DFT results

Q: What does PBE give for CuSnF6 [R-3] (+2% uniaxial strain along [0001], other dimensions held)?
A: The magnetic moment is 0.1 Bohr magnetons per atom.

Task: estimate the PBE result for GeMo3C3Sn [P3m1, No. 156] (at 20 GPa).
Answer: atomic volume 14 A^3/atom

Q: What does PBE give for Ag2Se [I4/mmm, No. 139] (-1% biaxial strain in the (001) plane)?
A: The length of lattice vector a is 4.514 Å, the unit-cell edge length c is 6.552 Å, the density is 7.331 g/cm³, the average nearest-neighbour interatomic distance is 2.789 Å, the shortest Ag–neighbor distance in the first coordination shell is 2.789 Å and the longest Ag–neighbour distance in the first coordination sphere is 2.789 Å.
As measured, unstrained Ag2Se (P212121) has a density of 8 g/cm³.

Task: estimate the PBEsol result for Os2N3F3 [C2].
Answer: N(E) within ~0.2 eV of E_F 0.295 states/eV per atom

Task: estimate the optB88-vdW result for rock salt HfC.
Answer: polycrystalline Poisson's ratio ν (Hill average) 0.194, longitudinal wave velocity of the polycrystalline aggregate 6.256 km s⁻¹, S-wave velocity of the polycrystalline material 3.855 km s⁻¹ and θ_D^el 544.9 K
Measurements on it find a Poisson's ratio of 0.18 (298 K) and a Debye temperature of 549 K (NaCl type, calorimetric).

Task: estimate the r2SCAN result for Sc2Ti2O7 [C2/m, No. 12] (+0.75% biaxial strain in the (010) plane).
Answer: length of lattice vector a 6.422 Å, cell length b 8.841 Å, unit-cell edge length c 5.221 Å, density 3.390 g/cm³, average nearest-neighbour interatomic distance 1.879 Å and shortest Sc–neighbor distance in the first coordination shell 2.058 Å

Task: estimate the GFN1-xTB (tight binding) result for Al4SbP3 [P-43m] (remark: without LO-TO splitting).
Answer: highest phonon wavenumber at q = 0 (without LO–TO splitting) 384 1/cm

Task: estimate the PBEsol result for MnFeNi2P2 [Pmn2_1, No. 31] (+2% biaxial strain in the (001) plane, other dimensions held).
Answer: average nearest-neighbour interatomic distance 2.197 Å, shortest Mn–neighbor distance in the first coordination shell 2.257 Å and longest Mn–neighbour distance in the first coordination sphere 2.393 Å

Q: What does MACE-MPA-0 (machine-learned potential) give for L12 MnNi3 [Pm-3m, No. 221]?
A: The compression modulus is 191 GPa.

Q: What does r2SCAN give for Fe5Co4Pd [P4/mmm, No. 123]?
A: The magnetic moment is 2.3 Bohr magnetons per atom.

Q: What does PBE give for B2 CoFe?
A: The density is 8.302 g/cm³, the average nearest-neighbour interatomic distance is 2.461 Å, the length of lattice vector a is 2.842 Å and the average of the 12 shortest interatomic distances from the Co site is 2.588 Å.
As measured, CoFe (Pm-3m) has a density of 8.2 g/cm³ (wairauite) and a = 2.85 Å (simple cubic).

Q: What does PBEsol give for SiO2 [Fddd] (-0.5% biaxial strain in the (001) plane)?
A: The length of lattice vector a is 4.715 Å, the cell length b is 9.436 Å, the unit-cell edge length c is 14.89 Å, the density is 2.410 g/cm³, the average nearest-neighbour interatomic distance is 1.615 Å and the shortest Si–neighbor distance in the first coordination shell is 1.609 Å.
In the lab, unstrained SiO2 (amorphous, fused quartz glass) shows a density of 2.2 g/cm³ (293 K).